r²SCAN+rVV10 gives the (1 0 -2) surface of NaBC6H3F5 (P21, no. 4) (F-terminated, with H beneath) a theoretical band gap at the surface of 3.69 eV.

r²SCAN with HSE06 band edges gives V_Se in ordered ZnSe0.25S0.75 (P-43m, no. 215) a (+2/0) charge transition level above the VBM of 1.50 eV, a (+2/0) charge transition level below the CBM of 1.53 eV, a (0/−1) charge transition level above the VBM of 2.69 eV, a (0/−1) charge transition level below the CBM of 0.34 eV, a (−1/−2) charge transition level above the VBM of 2.72 eV and a (−1/−2) charge transition level below the CBM of 0.31 eV.

HSE06 gives the (1 1 0) surface of manganese orthosilicate (Pnma, no. 62) (terminated by 2 O, with SiO beneath, from the bulk band edges) an IP of 7.03 eV.

HSE06 predicts that the (1 3 0) surface of CsDySe3Zn (Cmcm, no. 63) (Zn-terminated, with Cs beneath, from the bulk band edges) (remark: 4f levels left out) has an IP of 5.22 eV.

r2SCAN predicts that La on Hf's site next to Sr on Hf's site in monoclinic HfO2 (P21/c) (remark: the host may rearrange around La_Hf–Sr_Hf(-1)) has a metastable (−1/−2) charge transition level above the VBM of 0.91 eV.

r2SCAN gives the (1 1 1) surface of sulvanite (Cu3S4V) (V-terminated, with 3 S beneath, from the bulk band edges) an EA of 3.19 eV.

r²SCAN+rVV10 with HSE06 band edges gives Cr on W's site in W3Te2Se4 (P-6m2) (site 1a at 0 0 0) (remark: further charges may be stable) a zero-phonon line energy E_ZPL for capture of an electron by the defect with charge +1 of 0.86 eV, a relaxation energy for electron capture in charge state +1 of 0.18 eV, a mean phonon energy ħω for electron capture at q = +1 of 18 meV, a lower-bound estimate of the Huang–Rhys parameter S for electron trapping in charge state +1 of 10.0, a classical barrier height Eb for radiationless electron capture at defect charge +1 of 0.64 eV and a peak emission energy Eem for electron capture at charge +1 (if radiative) of 0.68 eV.

r²SCAN with HSE06 band edges gives Sm_Sr in BaF6Sr2 (I4/mmm, no. 139) (in the growth limit that most favours this defect) a formation energy at the VBM for charge state +1 of -7.01 eV, a formation energy at the VBM for charge state 0 of 0.80 eV and a formation energy at the VBM for charge state -1 of 9.35 eV.